crystal, method, ⟨σ_abs⟩/V over the 700–1350 nm band for a small sphere in H₂O [μm² per μm³], ⟨σ_abs⟩/V over the 400–700 nm band for a small sphere in H₂O [μm² per μm³]
perovskite strontium chromite, r2SCAN meta-GGA, 8.9, 11.6